DFT results

| crystal | system | method | remark | core-level Cl 2p3/2 binding-energy shift (relative to Cl bonded to Si in gaseous Si2Cl6) [eV] |
|---|---|---|---|---|
| a-SiO₂ with OH coverage of 4.1 nm⁻² | Cl atom (in Cl5Si2; bonded to Si; one of 5 alike) of the adsorbed product of the step O-H* + Si2Cl6 → O-Si(SiCl3)Cl2* + HCl (SiCl3 = trichlorosilyl), 0.69 nm⁻² coverage | HSE06 ΔSCF on r²SCAN+rVV10 geometries | not checked against measurements; one small patch, and a learned potential made the glass; the surface is metastable, as it has a lower form; the product may have lower forms | -0.62 |